N on Si's site with added H near the interface of nitrided SiO2 on 4H-SiC(11-20), 2.3 Å into the 4H-SiC from interface 1 by HISS (remark: one site in one model; shallow levels aren't counted; the passivant doesn't stay bonded at the defect; includes a wider rearrangement of the stack; its depth differs with its charge) => trap charge state in equilibrium with EF at Ev of 4H-SiC 2 e, stable charge state at the CBM of 4H-SiC 0.00 e